Calculated properties

At the MS0 level, a (1 0 0) slab of HfZrCoSi2 (I-4m2) (3.8 Å thick) shows a net magnetic moment of 0.20 μB per atom.

At the TM level, a (100) film of TiVAl2 (about 8 Å thick ({110} on the underlying tetragonal axes)) shows a density of states within about 0.2 eV of the Fermi level of 0.700 states/eV per atom.